With hybrid DFT (HSE06), we obtain for an O vacancy next to 2 N incorporated in place of 2 O near the interface of an amorphous SiO2 film on amorphous InGaZnO4 in model 2 (in the amorphous InGaZnO4, 0.5 Å away from interface 2) (remark: one site in one model; a metastable level; the glass itself may hold the carrier; involves a charge at which two N have bonded as N2 or its anion; a nearby site is lower; a lower state of another sort isn't counted; the defect moves or rebonds away from this site; includes a wider rearrangement of the stack; an unsure charge correction; this method missed its lab check) an ε(+3/+2) − E_VBM, a-InGaZnO4 of 2.14 eV.
Calculations on interstitial O near the interface of amorphous HfO2 on amorphous InGaZnO4 (1.1 Å into the amorphous HfO2 from interface 2, bonded to 1 Hf + 1 O + 1 Zn at charge +2, bonded to 3 Hf at charge -2) with DFT (r2SCAN) (remark: one site in one model; one charge is only metastable; the same calculation in HSE06 missed its lab check) yield an ε(0/-1) − E_VBM, a-InGaZnO4 of 1.82 eV.
Calculations on N_O near the a-Al2O3/a-InGaZnO4 interface (in the amorphous Al2O3, 2.7 Å away from interface 1) with TASK (remark: one site in one model; a metastable level in HSE06; includes a wider rearrangement of the stack; the same calculation in HSE06 missed its lab check) yield an ε(+3/+2) − E_VBM, a-InGaZnO4 of 1.01 eV, an ε(+2/+1) − E_VBM, a-InGaZnO4 of 1.33 eV, an ε(+1/0) − E_VBM, a-InGaZnO4 of 0.42 eV and an ε(0/-1) − E_VBM, a-InGaZnO4 of 0.39 eV.